a mean-field microkinetic model on RPBE//rev-vdW-DF2 (worse than guessing on published processes) run on thermal atomic layer deposition of iridium on the Ir(111) surface from Ir(Me-amd)(CO)2 and (CH3)2NNH2, doses: 10 Pa for 2 s then 100 Pa for 10 s, with 5 s purges, Me-amd: N,N'-dimethylacetamidinate (remark: this model missed its lab check; the model has no sink for the precursor's carbon, so any that stays limits growth; self-limited growth, with solid C favoured) finished: net Ir growth per cycle (300 °C) = 1.1 atoms/nm²
a mean-field microkinetic model on r2SCAN+rVV10//rev-vdW-DF2 (worse than guessing on published processes) run on thermal ALD of IrSi on Si-terminated IrSi(011) (axes b < a < c) from Ir(EtCp)(cod), then Si2H6, doses: 10 Pa for 2 s then 100 Pa for 10 s, with 5 s purges, cod: 1,5-cyclooctadiene (remark: this model missed its lab check; growth from the precursor alone may be false; the model has no sink for the precursor's carbon, so any that stays limits growth; no growth of IrSi, with solid SiC favoured; that may be false, as this functional puts deposition too far uphill; not yet steady) finished: net Ir growth per cycle (100 °C) = 0.00 atoms/nm², net Si growth per cycle (100 °C) = 0.00 atoms/nm²